| Formula | Symmetry | Case | Theory | d$_{min}$(Au–O), q = -3 [Å] | Distance of the Au atom from the lattice site, charge -3 [Å] |
|---|---|---|---|---|---|
| rhombohedral BaTiO$_{3}$ | R3m, rhombohedral | Au at the Ti position (Au$_{Ti}$) | DFT-HSE06 | 2.23 | 0.04 |